DFT results

Si-O cleavage by aqueous HF/HCl in a Si(OH)₂F-OSiH₃ cluster representing SiO₂, 3 extra explicit H2O, [preassociated etchant] = 1 M, associative mechanism by ωB97M-V/SMD//B3LYP-D4 (remark: this method missed its lab check; in ωB97M-V/SMD it lies below a neighboring minimum, so is no barrier from that side) => ΔG(TS3, Si–O cleavage) vs. separated reactants at 25 °C 29.8 kJ/mol
aqueous cleavage of the Si-O bond of Si(OH)3-OSi(OH)3 (a cluster model of SiO2) by water (helped by acetic acid), 3 additional explicit H₂O, etchant at 1 mol L⁻¹, associative reaction path by r2SCAN-D4/SMD//B3LYP-D4 (remark: this method missed its lab check; in ωB97M-V/SMD it lies below a neighboring minimum, so is no barrier from that side) => ΔG(TS3, Si–O cleavage) vs. separated reactants at 25 °C 64.0 kJ/mol